## monoclinic HfO2 (P21/c), Sn on Hf's site next to Sr on Hf's site, charge -1, spin 1/2, about C1 symmetry, nucleus: Sn with 6 O at 1.99 to 2.14 Å, part of the defect, 2.78 Å from the atom with the most spin
DFT-HSE06 results
remark: this charge is never the stable one; the isotropic part lacks core polarization
isotropic ¹¹⁹Sn hyperfine coupling constant A_iso: 113 MHz
anisotropic part (A∥ − a)/2 of the ¹¹⁹Sn hyperfine interaction: 4.84 MHz

## α-SiO2 (cristobalite) (101) functionalized with 4.9 NH2 groups per nm², etch step (*O)2SiF2 + HF(g) → (*O)SiF3 + *OH (HF breaking the Si-O back bond; once the site has reacted with 1 HF), 1.63 nm² cell
r2SCAN+rVV10 results
remark: the surface is metastable, as it has a lower form
computed electronic gap of the starting thin slab model, counting surface states: 5.37 eV
computed thin-slab energy gap with the products still on the surface, taking surface states into account: 5.54 eV

## gas-phase conversion of Zn(C2H5)2 to Zn(SiCl3)(C2H5) via silylation by Si2Cl6 with release of SiCl3CH2CH3
ωB97X-D3(BJ) results
Zn–C bond distance (reacting bond, first reactant): 1.96 Å
Mayer bond index for the Zn-C bond that reacts in the first reactant: 0.97
Zn partial charge in the first reactant (Hirshfeld scheme): 0.48 e
silicon-silicon internuclear separation in the reacting bond of the second reactant: 2.31 Å
Mayer bond order of the reacting Si–Si bond in the second reactant: 0.90
Si Hirshfeld charge (reaction site, second reactant): 0.24 e

## added Ni atom in a-HfAl2O5, charge +1, Fermi level at mid-gap, mean over cells' lowest sites
PBEsol on r2SCAN geometries results
remark: not checked against measurements; a learned potential made the glass; the glass settled further in some cells
E_sol (ref. bulk Ni): 1.61 eV
E_sol (ref. free Ni atom): -3.85 eV

## silicon, Pt_Si–Si_i complex, net spin 1 μB at charge +1 and 0 μB at charge 0
HISS results
remark: it has rearranged away from the named sites; from an extrapolated curve; such barriers missed their lab check, and real ones can be far lower
ΔE_b for hole capture, q = 0 (classical, from potential energy curves along the configuration coordinate): 0.00 eV

## added Sb atom in a-La2O3, charge -1, mean over cells' lowest sites
DFT-r2SCAN results
remark: a learned potential made the glass
electrons lost by Sb according to Bader charge analysis: -0.59 e
total magnetisation: 0.0 Bohr magnetons

## amorphous In-Zn oxide (In:Zn = 1:3), Zn atom (bonded to 4 O; 3.19 Å from the defect) (the lower in shift of 2 such) at interstitial H (charge -1; as a hydroxyl; nearest metals Zn at 2.4 Å, Zn at 2.7 Å, Zn at 2.7 Å, In at 2.8 Å and In at 2.9 Å)
DFT-r2SCAN results
remark: not checked against measurements; a learned potential made the glass; it may ionize in a larger cell; metals trap two of the electrons, and in HSE06 such forms are almost never as stable as charge +1; includes a lasting rearrangement of the glass; without the cell's charged background, about 0.2 eV higher per unit of positive charge; with the core hole its sign may differ
Zn 1s BE shift (initial state only) vs. mean Zn BE of the defect-free film: -0.27 eV
defect-induced initial-state shift in the Zn 1s binding energy of the same atom: -0.07 eV

## pristine (010) facet of β-phase Ga2O3, etch step CF3I(g) → CF3 (on 1 O) + I (on 2 Ga), with the surface's Ga-O formed, and Ga-O and Ga-O parted (CF3I breaking its C-I bond), 1.37 nm² cell
r2SCAN+rVV10 results
remark: not checked against measurements; the surface is metastable, as it has a lower form
forward barrier from the adsorbed state: 1.51 eV
transition-state energy minus the sum of the isolated reactant energies: 0.53 eV
back-reaction barrier: 3.84 eV